the Σ39 (752)[-111] symmetric tilt grain boundary in bcc W was studied in r²SCAN, where its d_min(W-W) equals 2.47 angstrom.